{"formula": "substitutional Hf on the Te site in freestanding 2H-MoTe2 monolayer", "xc": "rev-vdW-DF2", "remark": "not checked against measurements", "formation energy when neutral (from hcp Hf and solid Te) [eV]": 1.97}
{"formula": "non-crystalline In–Ga–Zn oxide with [In]:[Ga]:[Zn] = 2:1:1", "case": "O atom (neighbours Zn at 2.00 Å (which has 3 O), In at 2.06 Å (5 O), In at 2.11 Å (5 O); 2.92 Å from the defect) at an O vacancy (charge 0; the missing O was bonded to 3 In and 1 Zn; nearest metals Zn at 1.8 Å, In at 1.9 Å, In at 2.1 Å, In at 2.2 Å and In at 3.6 Å)", "xc": "HSE06 on r2SCAN geometries", "remark": "such values missed their lab check; a learned potential made the glass; includes a lasting rearrangement of the glass", "quadrupole coupling C_Q of ¹⁷O [MHz]": 3.62, "field-gradient asymmetry η": 0.41}
{"formula": "gas-phase dissociation SiCl4(PMe3) → SiCl4 + PMe3", "xc": "B2GP-PLYP-D3(BJ)//ωB97X-D3(BJ)", "remark": "not checked against measurements", "bond dissociation energy at 0 K [eV]": 0.23}
{"formula": "Al(CH3)F* → AlF* + CH3* on Al/Co-terminated CoAl(110)", "xc": "harmonic transition-state theory on rev-vdW-DF2", "remark": "this method missed its lab check on barriers", "log10 of the forward rate constant in s⁻¹ (200 °C)": 9.2, "log10 of the forward rate constant in s⁻¹ (300 °C)": 9.6, "log10 of the forward rate constant in s⁻¹ (400 °C)": 10.0, "log10 of the backward rate constant in s⁻¹ (300 °C, per site at unit coverages)": 7.7}